First-principles data

Crystal; Symmetry; Functional; Result
Zn3Ag2La; P6/mmm; DFT-r2SCAN; "occupation n_5d per La atom 2.8; normalized first moment of the occupied La 5d projected density of states about EF -1.97 eV; occupation n_4f per La atom 0.1; normalized first moment of the occupied La 4f projected density of states about EF -2.10 eV; occupation n_4d per Ag atom 9.8; normalized first moment of the occupied Ag 4d projected density of states about EF -5.34 eV"
PtRhRuNb; Pmmm; DFT-r2SCAN; "occupation n_5d per Pt atom 8.7; normalized first moment of the occupied Pt 5d projected density of states about EF -4.29 eV"
Nd2Br3; C2/m; r²SCAN+rVV10; "density of states effective mass for electrons 2.2 m₀; conduction-band effective DOS at 300 K 8e+19 per cm³; gap to the next-higher conduction band 0.14 eV; effective mass (holes) 3.1 m₀; mh* (DOS) 4.1 m₀; valence band effective density of states Nv at 300 K 2.1e+20 per cm³"
ZrNa2Br6; R-3; r²SCAN+SOC; "magnitude of the valence-band spin splitting 0.00 meV; linear spin-splitting coefficient for holes 0.00 eV Å; conduction-band spin splitting Δc 0.00 meV; CB spin-splitting coefficient α 0.00 eV Å"
Hf2TiNiCu2Al3; Amm2; DFT-r2SCAN; "G-modulus 81.1 GPa; elastic modulus (E) 205 GPa; Poisson ratio 0.26; density 8.07 g/cm^3; bulk modulus under hydrostatic loading 145 GPa; elastic anisotropy index Aᵁ 0.69"
MnSbS2; R-3m; DFT-r2SCAN; "average Bader volume of Mn 9.8 Å³; average Bader volume of Sb 29.2 Å³; average Bader volume of S 23.4 Å³"
Pt2MoGe2Si; Pmc21; DFT-r2SCAN; calculated fundamental gap including spin–orbit effects 0.00 eV
Sc3Co7Ni2; R-3m; DFT-r2SCAN; mean atomic volume 13 A^3/atom
Na2S; P63/mmc; DFT-r2SCAN; electron effective mass m* 0.28 m₀
Ag3PdF6; Fmmm; DFT-r2SCAN; density 5.90 g/cm^3
In3IrNi2Y3; P-62m; DFT-r2SCAN; density of electronic states at εF 0.84 per eV per atom
C2H10CrN2O4; P212121; r²SCAN+U+rVV10; "occupation n_2p per C atom 2.9; DOS-weighted average of E − E_VBM over occupied C 2p states -4.53 eV; occupation n_2p per O atom 4.7; DOS-weighted average of E − E_VBM over occupied O 2p states -1.55 eV"
HoRh4B4; P42/nmc; DFT-r2SCAN; density of electronic states at εF 0.46 per eV per atom
IrAgO4; P-1; DFT-r2SCAN; mean atomic volume 13 A^3/atom
Sr2BiGaSe5; Cmc21; r²SCAN+rVV10 shifted to the HSE06 gap; "refractive index in the long-wavelength limit 2.77; ε_inf 7.67; index of refraction n for 589 nm light 3.14; optical birefringence (λ → ∞) 0.085; optical anisotropy Δn (589 nm) 0.112; photon energy at which the direct absorption coefficient reaches 1 μm⁻¹ 2.14 eV"
BiAu7Sr2; P-4m2; DFT-r2SCAN; "magnitude of e²qQ/h at the Bi site 368 MHz; maximum bismuth nuclear quadrupole resonance (NQR) frequency 61.3 MHz"